| crystal | space group | method | max. phonon frequency [cm-1] | highest longitudinal-optic mode frequency at the Brillouin zone centre [cm-1] | DOS-weighted average phonon frequency ωav [cm-1] | Debye temperature θD from the average phonon frequency [K] | widest phononic band gap [cm-1] | zero-point energy [meV atom⁻¹] |
|---|---|---|---|---|---|---|---|---|
| ZnSr2P2 | #72 | r²SCAN+rVV10 | 309 | 309 | 164 | 314 | 0 | 30.4 |